Calculated properties

We ran r2SCAN ΔSCF on r2SCAN+rVV10 geometries on an N atom (in C9H17N2Zr; bonded to 2 C and Zr, and to Hf of the surface; one of 2 alike) of the adsorbed product of the step O-H* + ZrCp(NMe2)3 → O-Zr(C5H5)(NMe2)2* + HNMe2 on hydroxylated m-HfO2(001) slab with 7.6 bridge-bonded OH per nm² of surface (surface coverage 0.95 nm⁻²) (remark: its lab check passed, but had no case like this; the product may have lower forms) and found that its EB(N 1s) (adsorbate-free surface E_vac = 0, calibrated to one experimental line) is 402.72 eV.